First-principles data

According to r2SCAN+rVV10, monoclinic Tl2Ce2MnSe6 (C2/m) has a shortest Mn–Se bond length of 2.71 Å, a shortest Ce–Se bond length of 2.85 Å and a shortest Tl–Se bond length of 3.25 Å.